Within PBE, BaN3Th2 [P-3m1] is found to have a magnetic moment per atom of 0.00 Bohr magnetons per atom.